First-principles data

Within DFT-r2SCAN, tetragonal HgAu$_{2}$F$_{8}$ (mercury gold fluoride) (P4/mcc, No. 124) is found to have a maximum phonon frequency of 632 1/cm, a first moment of the normalized phonon density of states of 258 1/cm, a Debye temperature θ$_{D}$ from the average phonon frequency of 494 K, a largest phonon band gap of 229 1/cm, a zero-point energy of 47.9 meV per atom and a specific heat at constant volume at 298 K of 0.311 J/g·K.
Within DFT-r2SCAN, cubic Ti$_{3}$ZnC (titanium zinc carbide) (Pm-3m, No. 221) is found to have a temperature coefficient of resistivity at 300 K of 0.40 % per K, an electrical resistivity at 77 K of 3.4 μΩ cm, a ρ$_{wire}$ (8 nm, 300 K, best of three axes) of 48 μΩ cm, a current-weighted electron mean free path at 300 K of 4.5 nm, a transport relaxation time τ$_{tr}$ (Drude model, 300 K) of 13 fs and an electronic thermal conductivity from the Wiedemann–Franz law at 300 K of 23 W/(m·K).
Within DFT-r2SCAN, Na2LiAlP2 (Cmce) is found to have a maximum phonon frequency of 470 1/cm, an ω$_{LO}$,max at Γ of 469 1/cm, a first moment of the normalized phonon density of states of 243 1/cm, a Debye temperature θ$_{D}$ from the average phonon frequency of 466 K, a largest phonon band gap of 7 1/cm and a zero-point energy of 45.2 meV per atom.
Within r2SCAN+rVV10 and r2SCAN, rhombohedral Sb$_{2}$Se$_{2}$S (R3m, No. 160) is found to have an effective LO phonon energy ħω_LO of 22 meV.
tetragonal BaAg$_{2}$O$_{2}$ (barium silver oxide) (I4$_{1}$/amd, No. 141) was studied in DFT-r2SCAN, where its energy above the hull (EAH) equals 17 meV per atom, its crystal binding energy relative to isolated atoms equals 3.97 eV per atom and its volumetric mass density equals 6.90 g cm⁻³.
rhombohedral Ba$_{7}$Pd(BO$_{3}$)$_{6}$ (R-3, No. 148) (600 K) was studied in DFT-r2SCAN, where its lattice thermal conductivity (k$_{L}$) equals 0.90 W/(m·K), its phonon thermal conductivity of the isotopically pure crystal equals 0.90 W/(m·K), its lattice thermal conductivity at a grain size of 100 nm equals 0.84 W/(m·K), its lattice contribution to the thermal diffusivity equals 0.37 mm²/s, its C$_{V}$/V equals 2.46 MJ/(m³ K) and its anharmonic linewidth/frequency (heat-capacity-weighted, %) equals 6.1.
Mobile electrons in rhombohedral lithium titanium phosphate was studied in HSE06 with spin–orbit coupling (remark: The electrons are so heavy that they may hop rather than move in bands, which the calculation assumes), where its Seebeck coefficient at 900 K and a carrier concentration of 1e+18 cm⁻³ equals -866 μV/K, its Seebeck coefficient at 900 K and a carrier concentration of 1e+19 cm⁻³ equals -668 μV/K, its Seebeck coefficient at 900 K and a carrier concentration of 1e+20 cm⁻³ equals -470 μV/K and its Seebeck coefficient at 900 K and a carrier concentration of 1e+21 cm⁻³ equals -273 μV/K.
Valence-band holes in orthorhombic Ga$_{2}$GeO$_{5}$ (Pnnm, No. 58) was studied in HSE06 with spin–orbit coupling (remark: The holes are so heavy that they may hop rather than move in bands, which the calculation assumes), where its maximum S²σ/τ at 300 K equals 11 ×10¹⁰ W/(m K² s), its maximum S²σ/τ at 600 K equals 12 ×10¹⁰ W/(m K² s) and its maximum S²σ/τ at 900 K equals 14 ×10¹⁰ W/(m K² s).
Within DFT-r2SCAN, the Se 3d core level of Ag3NSeO3 (R3c) (reference: 2H-NbSe2, in space group 194) is found to have a binding energy relative to the valence band maximum of 58.02 eV, a core-electron binding energy shift (ΔCEBE) of 4.92 eV, an initial-state contribution to the core-level shift of 3.96 eV and a screening contribution to the core-level shift of 0.96 eV.
Electrons in Nb2Ru3Si2 (R3m) was studied in HSE06 with spin–orbit coupling, where its Seebeck coefficient at 900 K and a carrier concentration of 1e+18 cm⁻³ equals -260 μV/K, its Seebeck coefficient at 900 K and a carrier concentration of 1e+19 cm⁻³ equals -361 μV/K, its Seebeck coefficient at 900 K and a carrier concentration of 1e+20 cm⁻³ equals -196 μV/K and its Seebeck coefficient at 900 K and a carrier concentration of 1e+21 cm⁻³ equals -62 μV/K.
arsenopyrite-type FeAsSe was studied in DFT-r2SCAN, where its energy above the hull (EAH) equals 82 meV per atom, its crystal binding energy relative to isolated atoms equals 3.56 eV per atom and its volumetric mass density equals 7.40 g cm⁻³. Measurements on it find a density of 7.24 g/cm³ (arsenopyrite type, 298 K, X-ray density).
chalcopyrite InGaP2 (I-42d) was studied in DFT-r2SCAN, where its hole effective mass in the Fröhlich model equals 0.50 m₀ and its electron Fröhlich mass equals 0.10 m₀.